rev-vdW-DF2 run on trigonal GeBrAt in P3m1, no. 156 finished: calculated largest energy gap near the Fermi level = 1.826 eV, calculated ε(lowest unoccupied) − ε(highest occupied) = 1.826 eV
LDA run on monoclinic Zn7S4Se3 in Cm, no. 8 finished: calculated largest energy gap near the Fermi level = 1.344 eV, calculated ε(lowest unoccupied) − ε(highest occupied) = 1.344 eV
HSE06 run on orthorhombic B4PAsSb2 in Pmm2, no. 25, neutral P on the Sb site (PSb) (site 1 of 2), 64-atom supercell finished: calculated largest energy gap near the Fermi level = 1.031 eV, calculated ε(lowest unoccupied) − ε(highest occupied) = 1.031 eV
WC run on hexagonal WO3 in P6/mmm, no. 191, Hf dopant on a W site (HfW), Hf doping level: 16.7% (remark: doubtful: the moment doesn't fit the electron count, so bands are partly filled on this k-mesh) finished: calculated largest energy gap near the Fermi level = 0.614 eV, calculated ε(lowest unoccupied) − ε(highest occupied) = 0.000 eV; vs measured: WO3 (hexagonal, P6/mmm): optical gap = 3.17 eV (nanostructure, hydrothermal nanosheet film grown with 20% ethanol, UV-Vis Tauc plot)
HSE06 run on LaAuS2 in R-3m, Pt substituting for Au, 1 in 7 (remark: doubtful) finished: calculated largest energy gap near the Fermi level = 1.551 eV
HSE06 run on orthorhombic Al6P5As in C222, no. 21, N dopant on an As site (NAs), 1 out of 6 finished: calculated largest energy gap near the Fermi level = 2.119 eV, calculated ε(lowest unoccupied) − ε(highest occupied) = 2.119 eV
GGA-PBEsol run on YAM (Y4Al2O9), neutral Al vacancy (VAl) (site 2 of 2), 60-atom supercell finished: calculated largest energy gap near the Fermi level = 3.399 eV, calculated ε(lowest unoccupied) − ε(highest occupied) = 0.398 eV
HSE06 run on monoclinic ZnSnSi2O7 in C2/c, no. 15, neutral Zn on the Sn site (ZnSn), 44-atom supercell finished: calculated largest energy gap near the Fermi level = 3.907 eV, calculated ε(lowest unoccupied) − ε(highest occupied) = 0.626 eV, cell spin magnetic moment = 2 Bohr magnetons, largest local spin magnetic moment μ_spin = 0.344 Bohr magnetons
PBEsol0 run on Mg2AsN3 in Cmc21 finished: calculated largest energy gap near the Fermi level = 4.948 eV, calculated ε(lowest unoccupied) − ε(highest occupied) = 4.948 eV
EV93 run on double perovskite Sr2AlNbO6 finished: calculated largest energy gap near the Fermi level = 3.188 eV, calculated ε(lowest unoccupied) − ε(highest occupied) = 3.188 eV
HSE06 run on monoclinic Li2MgRuO4 in P2/m, no. 10, neutral Mg on the Li site (MgLi) (site 1 of 2), 32-atom supercell (remark: doubtful) finished: calculated largest energy gap near the Fermi level = 0.860 eV
r²SCAN run on trigonal MgCdS2 in P3m1, no. 156 finished: calculated largest energy gap near the Fermi level = 2.355 eV, calculated ε(lowest unoccupied) − ε(highest occupied) = 2.355 eV
GGA-PBEsol run on tetragonal Sr5Bi2O2 in P4/mmm, no. 123, Ca dopant on a Sr site (CaSr) (14-fold site), 1 out of 20 finished: calculated largest energy gap near the Fermi level = 0.556 eV, calculated ε(lowest unoccupied) − ε(highest occupied) = 0.556 eV
HSE06 run on Zn7S5Te2 in Cm finished: calculated largest energy gap near the Fermi level = 1.923 eV, calculated ε(lowest unoccupied) − ε(highest occupied) = 1.923 eV
r²SCAN run on monoclinic HfWO5 in Cc, no. 9, Nb dopant on a W site (NbW), 1 out of 4 finished: calculated largest energy gap near the Fermi level = 2.154 eV, calculated ε(lowest unoccupied) − ε(highest occupied) = 0.700 eV
SCAN0 run on CrVP2O8F2 in P-1, neutral Cr-on-P antisite, 28-atom cell finished: calculated largest energy gap near the Fermi level = 3.246 eV, calculated ε(lowest unoccupied) − ε(highest occupied) = 3.246 eV, cell spin magnetic moment = 7 Bohr magnetons, largest local spin magnetic moment μ_spin = 2.849 Bohr magnetons
HSE06 run on monoclinic InVO4 in C2/m, no. 12, Ag dopant on an In site (Ag_{In}) (site 2 of 2), 1 out of 4 finished: calculated largest energy gap near the Fermi level = 2.781 eV, calculated ε(lowest unoccupied) − ε(highest occupied) = 1.746 eV, cell spin magnetic moment = 2 Bohr magnetons, largest local spin magnetic moment μ_spin = 0.863 Bohr magnetons
WC run on CuSO4, sheet finished: calculated largest energy gap near the Fermi level = 3.609 eV, calculated ε(lowest unoccupied) − ε(highest occupied) = 0.000 eV
HSEsol run on gamma-Ba4Ta2O9 in P63/m, no. 176, Br dopant on an O site (BrO) (4-fold site), 1 out of 18 finished: calculated largest energy gap near the Fermi level = 3.479 eV, calculated ε(lowest unoccupied) − ε(highest occupied) = 1.673 eV, cell spin magnetic moment = 1 Bohr magnetons
evGW0@r²SCAN run on CaAg2GeF8 in Cmmm, neutral Ge interstitial, 24-atom cell (remark: doubtful) finished: calculated largest energy gap near the Fermi level = 2.724 eV
r²SCAN+D3(BJ)-ATM run on trigonal BaTlO6I in P312, no. 149, neutral O self-interstitial (O_{i}), 27-atom supercell finished: calculated largest energy gap near the Fermi level = 1.226 eV, calculated ε(lowest unoccupied) − ε(highest occupied) = 1.226 eV
r²SCAN run on rhombohedral InAl6Sb7 in R3m, no. 160, Si dopant on a Sb site (SiSb) (site 2 of 7), Si doping level: 14.3% finished: calculated largest energy gap near the Fermi level = 0.912 eV, calculated ε(lowest unoccupied) − ε(highest occupied) = 0.000 eV
HSE12 run on monoclinic FeSeS in P21/c, no. 14, Sb dopant on a S site (SbS), 1 out of 8 finished: calculated largest energy gap near the Fermi level = 0.948 eV, calculated ε(lowest unoccupied) − ε(highest occupied) = 0.948 eV, cell spin magnetic moment = 1 Bohr magnetons, largest local spin magnetic moment μ_spin = 0.427 Bohr magnetons
HSE06 run on orthorhombic ZnSeO3 in Pnma, no. 62, Ag dopant on a Zn site (AgZn), 1 out of 8 finished: calculated largest energy gap near the Fermi level = 3.365 eV, calculated ε(lowest unoccupied) − ε(highest occupied) = 1.561 eV, cell spin magnetic moment = 1 Bohr magnetons, largest local spin magnetic moment μ_spin = 0.513 Bohr magnetons
HSE06 run on wurtzite ZnSe, Si dopant on a Zn site (SiZn), 1 out of 18 finished: calculated largest energy gap near the Fermi level = 1.169 eV, calculated ε(lowest unoccupied) − ε(highest occupied) = 1.169 eV; vs measured: undoped ZnSe (wurtzite, P63mc): band gap = 2.8 eV (300 K, direct)
DSH run on trigonal CsScHgF6 in P312, no. 149 finished: calculated largest energy gap near the Fermi level = 9.269 eV, calculated ε(lowest unoccupied) − ε(highest occupied) = 9.269 eV
GW (G₀W₀@r²SCAN) run on Ca2PtO4 in Cmmm finished: calculated largest energy gap near the Fermi level = 3.341 eV, calculated ε(lowest unoccupied) − ε(highest occupied) = 3.341 eV
N12 run on trigonal HgZn3S3Se in P3m1, no. 156, Au dopant on a Zn site (AuZn) (site 6 of 6), 1 out of 18 (remark: doubtful: the moment doesn't fit the electron count, so bands are partly filled on this k-mesh) finished: calculated largest energy gap near the Fermi level = 0.615 eV, calculated ε(lowest unoccupied) − ε(highest occupied) = 0.000 eV
LDA run on rhombohedral Zn3Al2Se6 in R3, no. 146, I dopant on a Se site (ISe) (site 1 of 4), 1 out of 24 finished: calculated largest energy gap near the Fermi level = 1.778 eV, calculated ε(lowest unoccupied) − ε(highest occupied) = 0.000 eV
HSE06 run on monoclinic LiTiP2O7 in P21, no. 4 (remark: doubtful) finished: calculated largest energy gap near the Fermi level = 3.178 eV
HSE06 run on monoclinic Ge4HfSnO8 in P2/m, no. 10, neutral Ge vacancy (VGe) (site 2 of 2), 42-atom supercell finished: calculated largest energy gap near the Fermi level = 1.002 eV, calculated ε(lowest unoccupied) − ε(highest occupied) = 0.708 eV, cell spin magnetic moment = 2 Bohr magnetons
r²SCAN run on Mg3Cd3Zn2S8 in P-4, Ag substituting for Mg (site 1 of 2), 1 in 6 finished: calculated largest energy gap near the Fermi level = 2.024 eV, calculated ε(lowest unoccupied) − ε(highest occupied) = 0.000 eV